Simulation summary

LiAlSiGeO₆ in P2 (-0.5% isotropic strain within the (010) plane) was studied in DFT-HSE06, where its calculated Eg^dir equals 6.465 eV, its orientationally averaged effective hole mass (harmonic average) equals 2.392 m_0, its strain energy per atom equals 0.319 meV/atom and its mean in-plane stress σ∥ (positive = tensile) equals -0.625 GPa.
Within PBEsol0, C₁₄H₁₂Br₄ in P1̄ is found to have a calculated Eg^dir of 4.358 eV.